Calculated properties

| Compound | Space group | Method | Enthalpy of formation [eV per atom] |
|---|---|---|---|
| Zn2GeF6 | P-31m | r2SCAN | -2.37 |
| C3H5Cl3MnN2 | C2/c | r2SCAN+rVV10 | -0.52 |
| AgHg2I | R3m | r2SCAN+rVV10 | -0.03 |
| NbRu3Ga2 | P4/mmm | r2SCAN | -0.43 |
| Tl2Ni3PtS6 | P-3m1 | r2SCAN | -0.50 |
| SrNi3In2 | P6/mmm | r2SCAN | -0.16 |
| C4H6O6 | P21 | r2SCAN+rVV10 | -0.86 |
| Mg4Pd7Pt | P-1 | r2SCAN | -0.54 |